First-principles data

1. amorphous In-Ga-Zn oxide (In:Ga:Zn = 1:2:1), O atom (bonded to 1 In and 2 Ga; 3.36 Å from the defect) at interstitial H (charge -1; as H on metal; nearest metals Zn at 1.6 Å, In at 1.9 Å, Ga at 2.8 Å, In at 2.9 Å and In at 2.9 Å): LAK on r2SCAN geometries (remark: such values missed their lab check; a learned potential made the glass; usually not the lowest form at this charge) ¹⁷O C_Q 4.96 MHz
2. SiCl2N(CH3)2 on the Ru/Si-terminated CsCl-type RuSi(110) surface: rev-vdW-DF2 adsorbate net charge from Bader charge analysis -0.02 e, adsorbate-induced work function change, one adsorbate per 0.97 nm² -0.16 eV, highest harmonic wavenumber of the adsorbate 3034 cm^-1